Computed values

crystal & space group & functional & remark & κ$_L$ anisotropy (max/min) at 300 K from the HSE06 phonon BTE & lattice thermal conductivity along the least conductive direction at 300 K (BTE, HSE06) [W/mK] & HSE06-BTE ⟨κ$_l$⟩ at 300 K [W/mK] & orientation-averaged phonon thermal conductivity at 300 K for a crystallite size of 20 nm, calculated with the HSE06 hybrid functional [W/mK] \\
\hline
BaMn$_2$O$_4$ & P2$_1$/m, no. 11 & Boltzmann equation in the hybrid HSE06 & without scattering by spins & 3.62 & 2.75 & 5.29 & 3.51 \\